Computed values

| Crystal | Symmetry | Method | Remark | Result |
|---|---|---|---|---|
| K2LiCoH6 | No. 164 | PBE | - | atomic volume 13.2 Å³/atom |
| Rb2AuI | P-6m2 | PBE | - | heat of formation -0.84 eV/atom |
| thallium magnesium chloride | No. 221 | r2SCAN+rVV10 | - | magnetic moment 0.00 μB/atom |
| TmRuGa3 | No. 221 | r²SCAN | 4f levels left out | calculated VBM–CBM gap 0.00 eV |